First-principles data

formula; space group; method; total magnetic moment per atom [Bohr magnetons per atom]
cubic perovskite rubidium magnesium trifluoride; Pm-3m, #221; r2SCAN0; 0.00
lithium lead copper oxide (LiPb2CuO4); I4mm, #107; r2SCAN meta-GGA; 0.00
Mg4O(SO4)3; P-43m, #215; DFT (PBE); 0.00
lanthanum cobalt nitride (La3Co2N3); I4/mmm, #139; r2SCAN meta-GGA; 0.32